compound; space group; method; result; experiment
CaPt; P4/mmm; r2SCAN meta-GGA; "D_calc 9.42 g/cm^3; E_hull (compound itself excluded from the hull) 50 meV/atom; cohesion energy 4.80 eV per atom; density of states at the Fermi level 0.26 per eV per atom"; -
Sn₃GeSe₄; Pmc2₁; r2SCAN+rVV10; "D_calc 5.86 g/cm^3; E_hull (compound itself excluded from the hull) 14 meV/atom"; -
Ti16Ge5N12; P-6m2; DFT (PBEsol); "D_calc 5.88 g/cm^3; E_hull (compound itself excluded from the hull) 10 meV/atom; density of states at the Fermi level 0.44 per eV per atom"; -
Mg₃AsN; I4/mcm; r2SCAN meta-GGA; "D_calc 3.63 g/cm^3; E_hull (compound itself excluded from the hull) -35 meV/atom; cohesion energy 3.46 eV per atom"; -
HfRe; Pm3̄m; r2SCAN meta-GGA; "D_calc 17.45 g/cm^3; cohesion energy 7.29 eV per atom; density of states at the Fermi level 0.66 per eV per atom"; -
BiCu₂SbSe₂S₂; Pmn2₁; r2SCAN+D4; "D_calc 6.24 g/cm^3; E_hull (compound itself excluded from the hull) 40 meV/atom"; -
tantalum hemicarbide; R3̄m; r2SCAN meta-GGA; "D_calc 14.95 g/cm^3; E_hull (compound itself excluded from the hull) 44 meV/atom; cohesion energy 8.50 eV per atom; density of states at the Fermi level 0.27 per eV per atom"; "Ta2C (hexagonal close-packed): density = 15.22 g/cm³ (x-ray); Ta2C (hexagonal): cohesive energy = 8.58 eV per atom (atomization energy from thermochemical data at 298 K)"
LaDyGe; I4/mmm; r2SCAN meta-GGA; "D_calc 7.30 g/cm^3; E_hull (compound itself excluded from the hull) 21 meV/atom; density of states at the Fermi level 0.68 per eV per atom"; -
wurtzite GaAs; P63mc; r2SCAN+rVV10; "D_calc 5.34 g/cm^3; E_hull (compound itself excluded from the hull) 12 meV/atom; cohesion energy 3.48 eV per atom"; "GaAs (F-43m): density = 5.32 g/cm³ (semi-insulating); GaAs (zincblende, F-43m): cohesive energy = 155 kcal/mol, or 3.36 eV per atom"
BaRhPd₇Bi₂₄; R3; r2SCAN+rVV10; "D_calc 10.41 g/cm^3; E_hull (compound itself excluded from the hull) 25 meV/atom; cohesion energy 3.25 eV per atom; density of states at the Fermi level 0.57 per eV per atom"; -
LiMg₁₂Ni₄TcO₁₈; P4/nmm; r2SCAN+U; "D_calc 4.56 g/cm^3; E_hull (compound itself excluded from the hull) 45 meV/atom"; -
BaCaY2F10; I4/mmm; r2SCAN+rVV10; "D_calc 4.74 g/cm^3; E_hull (compound itself excluded from the hull) 13 meV/atom; cohesion energy 6.00 eV per atom"; -
Li6Ba2Mg2Ti6O19; R-3; r2SCAN+U; "D_calc 4.10 g/cm^3; E_hull (compound itself excluded from the hull) 100 meV/atom"; -
Co₆B₂As; Immm; r2SCAN meta-GGA; "D_calc 8.60 g/cm^3; E_hull (compound itself excluded from the hull) 112 meV/atom; cohesion energy 4.91 eV per atom; density of states at the Fermi level 0.52 per eV per atom"; -
NiAl₃V₄O₁₆; P1; r2SCAN+U; "D_calc 3.50 g/cm^3; E_hull (compound itself excluded from the hull) 40 meV/atom"; -
SrPd₄O₅; I4/m; DFT (PBEsol); "D_calc 8.14 g/cm^3; density of states at the Fermi level 0.61 per eV per atom"; -